Calculated properties

Q: What does r²SCAN give for tetragonal La2Pd4As3P (space group P-4m2)?
A: The real part of the dielectric function at 633 nm is 3.4 and the absorptive part ε_2 of the complex permittivity for 633 nm light is 12.

Task: estimate the r²SCAN+rVV10 result for VO(PO4) (space group P4/n).
Answer: stiffness matrix element C16 9.7 GPa

Q: What does r²SCAN give for KUO2(SO4)(OH)·H2O (space group P21/c)?
A: The VB1–VB2 splitting is 0.00 eV.

Task: estimate the r²SCAN result for orthorhombic Pd14PtAl (space group Amm2).
Answer: ΔE_f -0.2 eV/atom

Task: estimate the r²SCAN result for monoclinic GdTa3O9 (space group P21/m).
Answer: Gd-site V_zz 11.5 ×10²¹ V/m², gadolinium electric field gradient (EFG) asymmetry parameter 0.22, absolute value of the nuclear quadrupole coupling constant of gadolinium 353 MHz and highest NQR transition frequency for Gd 178 MHz

Q: What does r²SCAN+U give for triclinic Lu2MgWO6 (space group P1)?
A: The mean atomic volume is 12 A^3/atom.

Q: What does r²SCAN give for hexagonal Sc3Zr3CuTe2 (space group P-62m)?
A: The interband ε_2 at 0.5 eV is 22, the interband ε_2 at 0.75 eV is 17, the interband ε_2 at 1 eV is 25, the interband ε_2 at 1.25 eV is 28, the interband ε_2 at 1.5 eV is 31 and the interband ε_2 at 2 eV is 22.

Task: estimate the r²SCAN+U result for rhombohedral Bi2MgMnO6 (space group R3).
Answer: shear modulus G 60.6 GPa, elastic modulus 155 GPa, Poisson coefficient 0.27, ρ_calc 8.24 g/cm3, B 111 GPa and elastic anisotropy (universal index) 0.52